First-principles data

crystal; space group; functional; remark; result
Y3ScO6; Cmc21; PW91; doubtful: it includes the strain energy of another functional's geometry; energy relative to the P3m1 structure -45.12 meV/atom
Zn4SSeTe2; R3m; MACE-MPA-0 (machine-learned potential); -; volume 25.9 Å³ per atom